1. the aqueous cleavage of the Si-O bond of Si(OSi(OH)3)(OH)2-OSi(OH)3 (a cluster model of SiO2) by HF with H3O⁺, 3 further explicit waters, etchant at 1 mol/L, its parts already together, an alternative to the lowest path found, associative path: ωB97M-V/SMD//B3LYP-D4 (remark: this method missed its lab check) Gibbs energy barrier at 25 °C (largest rise from the reactants or any minimum reached first) 56.3 kJ/mol
2. the aqueous cleavage of the Si-F bond of Si(SiH3)3-F (a cluster model of silicon after a halogen's etch) by OH⁻, no further explicit waters, etchant at 1 mol/L, associative path: PBE0-D3(BJ)/SMD//B3LYP-D4 (remark: this method missed its lab check; with so few waters the separated reactants lie too high, so the etchant seems too reactive) Gibbs energy barrier at 25 °C (largest rise from the reactants or any minimum reached first) 32.1 kJ/mol, log10 of the Eyring rate per bond in s⁻¹ (25 °C, 1 mol/L of etchant) 7.2
3. cleavage of the Si-N bond in Si(NHSiH3)2F-NHSiH3 (Si3N4 cluster model) by aqueous HF in the presence of acetic acid, associative route in 1 M pre-associated etchant with 3 extra explicit solvent waters: ωB97M-V/SMD//B3LYP-D4 (remark: this method missed its lab check; ωB97M-V's Si-N barriers are far below those from measured etch rates) Gibbs energy barrier at 25 °C (largest rise from the reactants or any minimum reached first) 45.7 kJ/mol, log10 of the Eyring rate per bond in s⁻¹ (25 °C, 1 mol/L of preassociated etchant) 4.8
4. acid attack by aqueous H3O⁺ on the silicon nitride model cluster Si(NH2)3-NHSi(OH)3 with hydrolysis of its Si–N bond, 3 extra explicit H2O, [etchant] = 1 M, associative pathway: ωB97M-V/SMD//B3LYP-D4 (remark: this method missed its lab check; probably overstates the barrier, as another protonated group would leave first; ωB97M-V's Si-N barriers are far below those from measured etch rates) Gibbs energy barrier at 25 °C (largest rise from the reactants or any minimum reached first) 70.2 kJ/mol, log10 of the Eyring rate per bond in s⁻¹ (25 °C, 1 mol/L of etchant) 0.5
5. hydrolysis of the Si–N bond in the silicon nitride cluster model Si(NHSiH3)2(OH)-NHSiH3 by water in aqueous solution, associative mechanism in pure water, 3 extra explicit H2O, alternative to the lowest-energy path found: LC-ωPBE-D3(BJ)/SMD//B3LYP-D4 (remark: this method missed its lab check; ωB97M-V's Si-N barriers are far below those from measured etch rates) Gibbs energy barrier at 25 °C (largest rise from the reactants or any minimum reached first) 105.4 kJ/mol
6. the aqueous cleavage of the Si-Si bond of SiH(SiH3)2-SiH3 (a cluster model of silicon) by HF2⁻ with NH4⁺, 3 further explicit waters, etchant at 1 mol/L, its parts already together, associative path: ωB97M-V/C-PCM//B3LYP-D4 (remark: this method missed its lab check) Gibbs energy barrier at 25 °C (largest rise from the reactants or any minimum reached first) 131.5 kJ/mol, log10 of the Eyring rate per bond in s⁻¹ (25 °C, 1 mol/L of preassociated etchant) -10.3
7. the aqueous cleavage of the Si-O bond of Si(NH2)(OH)2-OSiH3 (a cluster model of silicon oxynitride) by acid hydrolysis with H3O⁺, 3 further explicit waters, etchant at 1 mol/L, associative path: PBE0-D3(BJ)/SMD//B3LYP-D4 (remark: this method missed its lab check; probably overstates the barrier, as another protonated group would leave first) Gibbs energy barrier at 25 °C (largest rise from the reactants or any minimum reached first) 36.8 kJ/mol, log10 of the Eyring rate per bond in s⁻¹ (25 °C, 1 mol/L of etchant) 6.3
8. HF2⁻ attack in water that cleaves the Ge–O bond of Ge(OH)3-OSiH3 (a molecular model of SiGe oxide), 3 extra explicit H2O, [etchant] = 1 M, associative pathway: r2SCAN-D4/SMD//B3LYP-D4 (remark: this method missed its lab check) Gibbs energy barrier at 25 °C (largest rise from the reactants or any minimum reached first) 29.2 kJ/mol, log10 of the Eyring rate per bond in s⁻¹ (25 °C, 1 mol/L of etchant) 7.7
9. aqueous cleavage of the Si-Si bond of SiF-Si at a corner of a ten-atom cage cut from silicon and capped with H, as on a (111) face (a cluster model of silicon) by F⁻, 3 extra explicit H2O, [etchant] = 1 M, associative pathway: LC-ωPBE-D3(BJ)/SMD//B3LYP-D4 (remark: this method missed its lab check; rough, as its top isn't a saddle; B3LYP-D4 and ωB97M-V disagree, so the saddle may be misplaced) Gibbs energy barrier at 25 °C (largest rise from the reactants or any minimum reached first) 103.5 kJ/mol, log10 of the Eyring rate per bond in s⁻¹ (25 °C, 1 mol/L of etchant) -5.3
10. the aqueous cleavage of the Ge-H bond of GeH2(SiH3)-H (a cluster model of SiGe) by HF, 3 further explicit waters, etchant at 1 mol/L, direct path with no adduct: r2SCAN-D4/SMD//B3LYP-D4 (remark: this method missed its lab check; ωB97M-V's barriers for Ge and SiGe are far above those from measured etch rates) Gibbs energy barrier at 25 °C (largest rise from the reactants or any minimum reached first) 130.1 kJ/mol, log10 of the Eyring rate per bond in s⁻¹ (25 °C, 1 mol/L of etchant) -10.0
11. Si-Si scission by F⁻(aq) (Si model cluster: Si(OH)F2-SiH3), 3 additional explicit water molecules, 1 M etchant, associative pathway, not the lowest path found: LC-ωPBE-D3(BJ)/SMD//B3LYP-D4 (remark: this method missed its lab check) Gibbs energy barrier at 25 °C (largest rise from the reactants or any minimum reached first) 91.3 kJ/mol
12. aqueous cleavage of the Si-O bond of Si(CH3)2-O in the ring Si(CH3)2O(SiH2O)2 (a cluster model of a low-k organosilicate) by water, associative mechanism in pure water, 3 extra explicit H2O, alternative to the lowest-energy path found: PBE0-D3(BJ)/SMD//B3LYP-D4 (remark: this method missed its lab check) Gibbs energy barrier at 25 °C (largest rise from the reactants or any minimum reached first) 130.7 kJ/mol
13. aqueous cleavage of the Si-O bond of Si(CH2Cl)(OH)2-OSiH3 (a cluster model of a low-k film or a silane's monolayer) by HF with H3O⁺, associative route in 1 M pre-associated etchant with 3 extra explicit solvent waters: r2SCAN-D4/SMD//B3LYP-D4 (remark: this method missed its lab check) Gibbs energy barrier at 25 °C (largest rise from the reactants or any minimum reached first) 64.7 kJ/mol, log10 of the Eyring rate per bond in s⁻¹ (25 °C, 1 mol/L of preassociated etchant) 1.5
14. the aqueous cleavage of the Si-H bond of Si(OH)F2-H by OH⁻, 3 further explicit waters, etchant at 1 mol/L, an alternative to the lowest path found, associative path: r2SCAN-D4/SMD//B3LYP-D4 (remark: this method missed its lab check) Gibbs energy barrier at 25 °C (largest rise from the reactants or any minimum reached first) 65.3 kJ/mol
15. cleavage of the Si–Br bond in Si(SiH3)3–Br (a cluster model of halogen-etched silicon) by HF in aqueous solution, 2 extra explicit H2O, [etchant] = 1 M, associative pathway: ωB97M-V/SMD//B3LYP-D4 (remark: this method missed its lab check) Gibbs energy barrier at 25 °C (largest rise from the reactants or any minimum reached first) 43.7 kJ/mol, log10 of the Eyring rate per bond in s⁻¹ (25 °C, 1 mol/L of etchant) 5.1, log10 of the second-order Eyring rate constant per bond in L mol⁻¹ s⁻¹ (25 °C, dilute limit) 5.1
16. aqueous cleavage of the Si-C bond of Si(CH2SiH3)(OH)2-CH2SiH3 (a cluster model of SiC or SiCO) by water (helped by H2PO4⁻), 3 added explicit waters, c(etchant) = 1 mol/L, direct no-adduct path instead of the lowest path located: r2SCAN-D4/SMD//B3LYP-D4 (remark: this method missed its lab check) Gibbs energy barrier at 25 °C (largest rise from the reactants or any minimum reached first) 145.0 kJ/mol
17. the aqueous cleavage of the Si-C bond of Si(CH3)2(OH)-CH3 (a cluster model of a low-k organosilicate) by HF, 3 further explicit waters, etchant at 1 mol/L, dissociative path: ωB97M-V/SMD//B3LYP-D4 (remark: this method missed its lab check) Gibbs energy barrier at 25 °C (largest rise from the reactants or any minimum reached first) 158.0 kJ/mol, log10 of the Eyring rate per bond in s⁻¹ (25 °C, 1 mol/L of etchant) -14.9, log10 of the second-order Eyring rate constant per bond in L mol⁻¹ s⁻¹ (25 °C, dilute limit) -14.9
18. water-induced In–P bond scission in aqueous In(OH)2(H2O)-PH2 (a molecular model of InP), pure-water hydrolysis, 2 explicit water molecules added: PBE0-D3(BJ)/SMD//B3LYP-D4 (remark: this method missed its lab check; the metal has fewer neighbors than in many solids, so may react far more easily than its film; the metal may hold too few waters; ωB97M-V's barriers on metals are below measured ones) Gibbs energy barrier at 25 °C (largest rise from the reactants or any minimum reached first) 83.4 kJ/mol, log10 of the Eyring rate per bond in s⁻¹ (25 °C, in pure water) -1.8
19. the aqueous cleavage of the Si-O bond of SiF3-OSiH3 (a cluster model of SiO2) by acid hydrolysis with H3O⁺, 3 further explicit waters, etchant at 1 mol/L, associative path: ωB97M-V/SMD//B3LYP-D4 (remark: this method missed its lab check; probably too high, as the hydronium must stay beside the bond) Gibbs energy barrier at 25 °C (largest rise from the reactants or any minimum reached first) 67.0 kJ/mol, log10 of the Eyring rate per bond in s⁻¹ (25 °C, 1 mol/L of etchant) 1.1, log10 of the second-order Eyring rate constant per bond in L mol⁻¹ s⁻¹ (25 °C, dilute limit) 1.1
20. Ga-P scission by HOAc (aqueous, GaP modeled as the cluster Ga(OH)2(H2O)-PH2), explicit solvation by 3 extra H2O, etchant conc. 1 M, alternate mechanism to the lowest found, via initial addition of the new ligand to the metal: r2SCAN-D4/SMD//B3LYP-D4 (remark: this method missed its lab check; the metal has fewer neighbors than in many solids, so may react far more easily than its film; the metal may hold too few waters; ωB97M-V's barriers on metals are below measured ones) Gibbs energy barrier at 25 °C (largest rise from the reactants or any minimum reached first) 62.1 kJ/mol
21. B-O cleavage by aqueous HF2⁻ etchant in a B(OH)2-OSi(OH)3 cluster model of BSG (borosilicate glass), 3 extra explicit H2O, [etchant] = 1 M, associative pathway: ωB97M-V/C-PCM//B3LYP-D4 (remark: this method missed its lab check; a lower path may exist) Gibbs energy barrier at 25 °C (largest rise from the reactants or any minimum reached first) 37.7 kJ/mol, log10 of the Eyring rate per bond in s⁻¹ (25 °C, 1 mol/L of etchant) 6.2
22. NH2O⁻ attack on the germanium model cluster GeH(GeH3)2-H in water with cleavage of the Ge–H bond, direct mechanism with no adduct intermediate, 3 additional explicit waters, etchant concentration 1 mol/L: ωB97M-V/C-PCM//B3LYP-D4 (remark: this method missed its lab check; ωB97M-V's barriers for Ge and SiGe are far above those from measured etch rates) Gibbs energy barrier at 25 °C (largest rise from the reactants or any minimum reached first) 119.1 kJ/mol, log10 of the Eyring rate per bond in s⁻¹ (25 °C, 1 mol/L of etchant) -8.1
23. the aqueous cleavage of the Si-O bond of Si(CH3)3-OSiH3 (a cluster model of a low-k organosilicate) by F⁻ with NH4⁺, 3 further explicit waters, etchant at 1 mol/L, its parts already together, an alternative to the lowest path found, direct path with no adduct: ωB97M-V/SMD//B3LYP-D4 (remark: this method missed its lab check) Gibbs energy barrier at 25 °C (largest rise from the reactants or any minimum reached first) 83.2 kJ/mol
24. the aqueous oxidation of the Si-C bond of SiF3-CH3 (a cluster model of a low-k organosilicate) by peracetic acid, 3 further explicit waters, etchant at 1 mol/L, multistep oxidation: ωB97M-V/SMD//B3LYP-D4 (remark: this method missed its lab check; probably too high, as this functional overestimates saddles with a long O-O bond) Gibbs energy barrier at 25 °C (largest rise from the reactants or any minimum reached first) 138.8 kJ/mol, log10 of the Eyring rate per bond in s⁻¹ (25 °C, 1 mol/L of etchant) -11.5, log10 of the second-order Eyring rate constant per bond in L mol⁻¹ s⁻¹ (25 °C, dilute limit) -11.5
25. aqueous cleavage of the Si-Si bond of Si(OH)-Si at a corner of a ten-atom cage cut from silicon and capped with H, as on a (111) face (a cluster model of silicon) by water, neat H₂O, 3 added explicit H₂O, direct route other than the lowest-lying one located, no intermediate adduct: LC-ωPBE-D3(BJ)/SMD//B3LYP-D4 (remark: this method missed its lab check) Gibbs energy barrier at 25 °C (largest rise from the reactants or any minimum reached first) 122.5 kJ/mol
26. aqueous cleavage of the Si-H bond of SiH-H on an edge of a ten-atom cage cut from silicon and capped with H, as on a (100) face (a cluster model of silicon) by HF2⁻, 3 extra explicit H2O, [etchant] = 1 M, associative pathway: r2SCAN-D4/SMD//B3LYP-D4 (remark: this method missed its lab check; a structure keeps a stray imaginary mode; the vibrations don't confirm a saddle; B3LYP-D4 and ωB97M-V disagree, so the saddle may be misplaced) Gibbs energy barrier at 25 °C (largest rise from the reactants or any minimum reached first) 107.7 kJ/mol, log10 of the Eyring rate per bond in s⁻¹ (25 °C, 1 mol/L of etchant) -6.1
27. aqueous cleavage of the Ge-O bond of GeH(GeH3)2-OH (a cluster model of germanium) by F⁻, 3 additional explicit water molecules, 1 M etchant, associative pathway, not the lowest path found: LC-ωPBE-D3(BJ)/SMD//B3LYP-D4 (remark: this method missed its lab check; rough, as a constrained structure stands in for a saddle) Gibbs energy barrier at 25 °C (largest rise from the reactants or any minimum reached first) 91.7 kJ/mol
28. wet-etch step in which HF in water breaks the Si-C bond of the SiC or SiCO model cluster Si(OH)2F-CH2SiH3, direct mechanism with no adduct intermediate, 3 additional explicit waters, etchant concentration 1 mol/L: PBE0-D3(BJ)/SMD//B3LYP-D4 (remark: this method missed its lab check) Gibbs energy barrier at 25 °C (largest rise from the reactants or any minimum reached first) 155.4 kJ/mol, log10 of the Eyring rate per bond in s⁻¹ (25 °C, 1 mol/L of etchant) -14.4
29. water-induced Ge–Si bond scission in aqueous Ge(GeH3)2(OH)-SiH3 (a molecular model of SiGe), neat H₂O, direct path not via an adduct, 3 added explicit H₂O: ωB97M-V/C-PCM//B3LYP-D4 (remark: this method missed its lab check; ωB97M-V's barriers for Ge and SiGe are far above those from measured etch rates) Gibbs energy barrier at 25 °C (largest rise from the reactants or any minimum reached first) 174.5 kJ/mol, log10 of the Eyring rate per bond in s⁻¹ (25 °C, in pure water) -17.8
30. aqueous cleavage of the Si-O bond of Si-OH at a corner of the cube Si8O12, whose other corners bear H (a cluster model of SiO2) by HF, 3 extra explicit H2O, [etchant] = 1 M, associative pathway: r2SCAN-D4/SMD//B3LYP-D4 (remark: this method missed its lab check) Gibbs energy barrier at 25 °C (largest rise from the reactants or any minimum reached first) 48.1 kJ/mol, log10 of the Eyring rate per bond in s⁻¹ (25 °C, 1 mol/L of etchant) 4.4
31. oxidative attack of H2O2 on the Ge–Si bond of the GeH(SiH3)2–SiH3 cluster model of SiGe in water, 3 addl. explicit H2O, 1 M etchant, alt. path (not lowest found), stepwise oxidation: r2SCAN-D4/SMD//B3LYP-D4 (remark: this method missed its lab check; ωB97M-V's barriers for Ge and SiGe are far above those from measured etch rates) Gibbs energy barrier at 25 °C (largest rise from the reactants or any minimum reached first) 87.6 kJ/mol
32. aqueous cleavage of the Si-Si bond of Si(OH)3-SiH2BH3⁻ (a cluster model of boron-doped silicon) by F⁻, 3 extra explicit H2O, [etchant] = 1 M, associative pathway: DLPNO-CCSD(T)/CBS//B3LYP-D4 plus ωB97M-V/SMD solvation (remark: this method missed its lab check; continuum solvation is poor at so high a charge) Gibbs energy barrier at 25 °C (largest rise from the reactants or any minimum reached first) 117.1 kJ/mol, log10 of the Eyring rate per bond in s⁻¹ (25 °C, 1 mol/L of etchant) -7.7